{"compound": "In3Ga3S2Te4", "space_group": "Cm", "system": "sheet, 3 layers", "method": "rVV10", "ionization potential (IP) [eV]": 5.26}
{"compound": "HfSrSb2", "space_group": "R-3m", "system": "(11-20) surface plane, 4.2 Å thick layer", "method": "r²SCAN", "ionization potential (IP) [eV]": 4.41}
{"compound": "KAsSeO6", "space_group": "P312", "system": "(11-20) surface plane, 9.7 Å thick layer", "method": "HSE12s", "ionization potential (IP) [eV]": 8.77}
{"compound": "LuKO2", "space_group": "R-3m", "system": "(11-20) surface plane, 6.7 Å thick layer", "method": "GAM", "ionization potential (IP) [eV]": 3.75}
{"compound": "ordered Sn0.8Ge0.2Se2", "space_group": "C2/m", "system": "isolated sheet, 1L nanosheet", "method": "HSE03", "ionization potential (IP) [eV]": 6.34}
{"compound": "Bi2Se2Te", "space_group": "Immm", "system": "(100) surface plane, 10.6 Å thick layer", "method": "HSE", "ionization potential (IP) [eV]": 5.32}
{"compound": "strontium tellurate (SrTeO4)", "space_group": "P2/c", "system": "(010) surface plane, 12.1 Å thick layer", "method": "LDA", "ionization potential (IP) [eV]": 5.72}
{"compound": "In2CuSe3Cl", "space_group": "Cm", "system": "(010) surface plane, 4.1 Å thick layer", "method": "r²SCAN+D3(BJ)-ATM", "ionization potential (IP) [eV]": 5.46}
{"compound": "YPdAs", "space_group": "P63mc", "system": "(11-20) surface, 6.4 Å film", "method": "TASK", "ionization potential (IP) [eV]": 3.79}
{"compound": "Ti2PbO5", "space_group": "Pmmn", "system": "(100) surface plane, 7.4 Å thick layer", "method": "GGA-PBEsol", "ionization potential (IP) [eV]": 5.83}
{"compound": "BiRhSe", "space_group": "P2_13", "system": "(001) surface plane, 12.6 Å thick layer", "method": "HSE", "ionization potential (IP) [eV]": 4.85}
{"compound": "MoWSnS6", "system": "neutral vacant sulfur site (Vac(S)) (next to 1 Sn and 2 W) in a sheet, 27 atoms/cell", "method": "LAK", "ionization potential (IP) [eV]": 5.60}
{"compound": "MoYN3", "space_group": "P2_1/m", "system": "(110) surface plane, 11.9 Å thick layer", "method": "mBEEF", "ionization potential (IP) [eV]": 5.74}
{"compound": "MgCdZn4O6", "system": "(100) film, about 13 Å thick ({001} on the underlying tetragonal axes)", "method": "TASK", "ionization potential (IP) [eV]": 5.18}
{"compound": "CsIF", "space_group": "I4/mmm", "system": "(110) surface plane, 9.3 Å thick layer", "method": "HSE12", "ionization potential (IP) [eV]": 6.17}
{"compound": "KHBr2", "space_group": "P6_3/mmc", "system": "(11-20) surface plane, 12.8 Å thick layer", "method": "HSE", "ionization potential (IP) [eV]": 7.09}
{"compound": "NiGeO3", "space_group": "R-3", "system": "(0001) surface plane, 13.6 Å thick layer", "method": "vdW-DF-cx", "ionization potential (IP) [eV]": 4.96}
{"compound": "NaAcPb2S4", "space_group": "I4/mmm", "system": "(100) surface, 14.8 Å film", "method": "BEEF-vdW", "ionization potential (IP) [eV]": 4.60}
{"compound": "Ga6Te4SeS", "space_group": "Cm", "system": "isolated sheet, 1L nanosheet", "method": "rev-vdW-DF2", "remark": "doubtful", "ionization potential (IP) [eV]": 5.30}
{"compound": "RuMg2H6", "space_group": "Fm-3m", "system": "(111) surface plane, 11.4 Å thick layer", "method": "SCAN", "ionization potential (IP) [eV]": 5.57}
{"compound": "Ga4BP5", "space_group": "R3m", "system": "(11-20) surface plane, 3.7 Å thick layer", "method": "GGA-PBEsol", "ionization potential (IP) [eV]": 5.58}
{"compound": "Sr5N2S2", "space_group": "C2/m", "system": "(110) surface plane, 13.4 Å thick layer", "method": "GGA-PBEsol", "ionization potential (IP) [eV]": 3.15}
{"compound": "AgKC2", "space_group": "P4/mmm", "system": "(110) surface plane, 6.0 Å thick layer", "method": "TASK", "ionization potential (IP) [eV]": 5.18}
{"compound": "AlSiP3", "space_group": "Pnma", "system": "(001) surface, 12.1 Å film", "method": "HSE03", "ionization potential (IP) [eV]": 5.36}
{"compound": "AlSCl", "space_group": "P3m1", "system": "isolated sheet, 1L nanosheet", "method": "r²SCAN", "remark": "doubtful", "ionization potential (IP) [eV]": 8.19}
{"compound": "TiBaH4", "space_group": "R-3m", "system": "(11-20) surface plane, 3.4 Å thick layer", "method": "HSE12s", "ionization potential (IP) [eV]": 1.79}
{"compound": "CaOCl", "space_group": "C2/m", "system": "isolated sheet, 1L nanosheet", "method": "HSE06+D3", "ionization potential (IP) [eV]": 8.44}
{"compound": "InSbSe3", "space_group": "Pnma", "system": "(100) surface plane, 10.1 Å thick layer", "method": "HSE", "ionization potential (IP) [eV]": 5.99}
{"compound": "CuCaAs", "space_group": "P-6m2", "system": "(11-20) surface plane, 4.1 Å thick layer", "method": "mBEEF", "ionization potential (IP) [eV]": 3.56}
{"compound": "SrTe", "space_group": "P63/mmc", "system": "(10-10) surface, 4.0 Å film", "method": "HISS+SOC", "ionization potential (IP) [eV]": 5.06}
{"compound": "ZrHfS3Se", "space_group": "C2/m", "system": "isolated sheet, 3L", "method": "HSE06+D3", "ionization potential (IP) [eV]": 6.63}
{"compound": "Al5P2As2Sb", "space_group": "Cm", "system": "(010) surface plane, 6.0 Å thick layer", "method": "GGA-PBEsol", "ionization potential (IP) [eV]": 5.38}